Task: estimate the r2SCAN on HSE06 geometries result for the Sb-Zn pair (SbSn–ZnSn) in tetragonal rutile tin(IV) oxide (charge 0, spin 1/2, about Cs symmetry, nucleus: Sn with 6 O at 1.99 to 2.16 Å, 2.16 Å from the atom with the most spin) (remark: the isotropic part lacks core polarization).
Answer: isotropic ¹¹⁹Sn hyperfine coupling a 127 MHz and axial ¹¹⁹Sn hyperfine coupling b (A∥ = a + 2b) 5.95 MHz